{"formula": "rhombohedral YOF", "sg": "R-3m", "case": "B on F's site", "xc": "DD-RSH-CAM", "nearest-neighbour B–Y distance, charge state -4 [Å]": 2.23, "B dopant offset from the lattice site at q = -4 [Å]": 0.01}
{"formula": "amorphous In-Zn-O with In:Zn = 5:1", "case": "Zn atom (neighbours O at 1.93, 1.97, 2.00 and 2.13 Å; nearest metal Zn at 3.00 Å; 4.0 Å from the defect) at interstitial H (charge 0; as H on metal; nearest metals Zn at 1.7 Å, In at 2.1 Å, In at 3.0 Å, In at 3.1 Å and In at 3.2 Å)", "xc": "HSE06 on r²SCAN geometries", "remark": "a learned potential made the glass; the structure isn't a minimum in HSE06; the isotropic part lacks core polarization; this form is never the stable one in HSE06", "⁶⁷Zn isotropic hyperfine parameter A_iso [MHz]": -8.6, "smallest-magnitude principal value of the ⁶⁷Zn hyperfine tensor [MHz]": -3.4, "principal ⁶⁷Zn hyperfine coupling constant of intermediate magnitude [MHz]": -10.8, "⁶⁷Zn hyperfine principal value (largest in magnitude) [MHz]": -11.5}
{"formula": "chlorine incorporated in place of oxygen in an amorphous In-Ga-O network (In-to-Ga ratio of 3 to 1)", "case": "fourfold O site in the pristine host, with Ga at 1.97 Å and In at 2.12, 2.19 and 2.32 Å", "xc": "HISS", "remark": "a learned potential made the glass; not checked against measurements; one site in one model; includes a lasting rearrangement of the glass", "(1+/1−) transition level below the conduction band [eV]": -0.53}
{"formula": "amorphous InGaZnO4 (cooled at 3 K/ps)", "case": "O atom (bonded to 2 Ga and 1 Zn at 1.81 to 1.92 Å), defect-free, quenched sample 4", "xc": "LAK on r²SCAN geometries", "remark": "such values missed their lab check; a learned potential made the glass", "oxygen-17 quadrupolar coupling C_Q [MHz]": 5.43}
{"formula": "4H-carborundum", "case": "native Si interstitial, 4H polytype, charge +4, atom: Si with 4 C at 1.82 to 1.83 Å and 6 Si at 2.39 to 2.40 Å, part of the defect", "xc": "PBEsol ΔSCF on r²SCAN geometries", "remark": "such values missed their lab check; the frozen core may make Si's shifts 10 to 20% too large", "Si 2p core-level binding energy shift relative to the average over Si sites in the perfect crystal [eV]": 3.34}
{"formula": "Si(110), with one H on each top Si atom", "case": "band of the rock of CH3 bonded to Si (mixed with the antisymmetric Si-C stretch of CH3 bonded to Si; the 3rd highest in wavenumber of 3 such; 2 modes per cell) at the reacting site after the step Si-H* + SiMe3(NMe2) → Si-SiMe3* + HNMe2, 1.3 nm² cell", "xc": "rev-vdW-DF2", "remark": "not checked against measurements; the product may have lower forms", "IR band intensity per simulation cell (electric field along the surface normal) [km/mol]": 0.1}
{"formula": "fluorinated (1̄11)-oriented slab of monoclinic HfO₂ with 18.3 × 10¹⁴ fluorine atoms per cm²", "case": "etch step *HfF5 + HCl(g) → *HfF5-Cl + H (on 1 F) (HCl splitting its H-Cl bond), surface unit cell of 1.31 nm²", "xc": "RPBE//r²SCAN+rVV10", "remark": "not checked against measurements; other bonds change too; the product isn't quite the equation's; the surface is metastable, as it has a lower form", "reverse barrier [eV]": 0.40}
{"formula": "atomic O adsorbed on Mo/Si-terminated tetragonal MoSi2(110)", "xc": "optB88-vdW//rev-vdW-DF2", "remark": "the same calculation in rev-vdW-DF2 missed its lab check", "E_form using H₂O gas and H₂ gas as references [eV]": -1.10}